{"formula": "VTaKCl7", "sg": "P42/mmc, No. 131", "xc": "r2SCAN+rVV10", "mean atomic volume [A^3/atom]": 23.7}
{"formula": "MgAg2O4", "sg": "P2/m, No. 10", "xc": "r2SCAN+rVV10", "computed lowest direct bandgap [eV]": 0.86}
{"formula": "CdSO4", "sg": "I41/amd", "xc": "r²SCAN", "crystallographic density D_x [g cm⁻³]": 4.77, "formation energy ΔE_cp relative to the most competing phases [meV per atom]": 39, "cohesive energy [eV per atom]": 4.06, "measured": "CdSO4 (Pmn21): density 4.691 g/cm³ (293 K)"}
{"formula": "cubic stannous tungstate", "xc": "the Bethe-Salpeter equation (on r2SCAN's bands)", "S_1 exciton binding energy (BSE) [eV]": 0.881, "E(first bright exciton) − E(S_1) [meV]": 15, "energy spacing from the lowest singlet exciton (S_1) to the first nondark one [meV]": 15, "total oscillator strength f_tot of the first bright exciton [per nm³]": 0.62, "f_osc (first bright exciton, optimal polarization) [per nm³]": 0.6, "exciton singlet–triplet splitting [meV]": 258.0}
{"formula": "Sn2Sr6NF", "sg": "Fm-3m, No. 225", "xc": "GGA-PBE", "crystallographic density D_x [g cm⁻³]": 4.57, "formation energy ΔE_cp relative to the most competing phases [meV per atom]": -50, "cohesive energy [eV per atom]": 3.41, "DOS at the Fermi level [per eV per atom]": 0.01}
{"formula": "CuMn2CsSb2", "sg": "I4mm, No. 107", "xc": "r2SCAN+rVV10", "total magnetic moment per atom [μB per atom]": 0.00}
{"formula": "Fe2ZrSi2", "sg": "I4/mmm, No. 139", "case": "ISPIN = 1", "xc": "r²SCAN", "heat of formation [eV per atom]": -0.48}
{"formula": "zircon-type lutetium arsenate", "xc": "HSE", "computed lowest direct bandgap [eV]": 6.03, "crystallographic density D_x [g cm⁻³]": 6.86}
{"formula": "OsScSr2O6", "sg": "C2/m, No. 12", "xc": "HSE", "computed energy band gap [eV]": 1.82}
{"formula": "NbCs2F6", "sg": "C2/m, No. 12", "xc": "GGA-PBE", "crystallographic density D_x [g cm⁻³]": 4.20, "formation energy ΔE_cp relative to the most competing phases [meV per atom]": -29, "cohesive energy [eV per atom]": 4.72}
{"formula": "LiRbTe", "sg": "P63/mmc, No. 194", "xc": "GGA-PBE", "total magnetic moment per atom [μB per atom]": 0.00}
{"formula": "Be2MgO3", "sg": "Cmc21, No. 36", "xc": "HSE", "computed lowest direct bandgap [eV]": 7.21}
{"formula": "CsCl-type titanium mononitride", "sg": "Pm-3m, No. 221", "xc": "GGA-PBE", "computed energy band gap [eV]": 0.00, "measured": "TiN (phase not stated): band gap 0 eV (metallic, no gap)"}
{"formula": "TlKTe2", "sg": "I4/mcm, No. 140", "xc": "HSEsol", "mean atomic volume [A^3/atom]": 34.0}
{"formula": "scandium niobate (ScNbO4)", "sg": "P21/c, No. 14", "xc": "r²SCAN", "incompressibility [GPa]": 204}
{"formula": "vanadium oxyphosphate (VO(PO4))", "sg": "P4/n, No. 85", "xc": "r²SCAN", "crystallographic density D_x [g cm⁻³]": 3.37, "formation energy ΔE_cp relative to the most competing phases [meV per atom]": -76, "cohesive energy [eV per atom]": 5.61}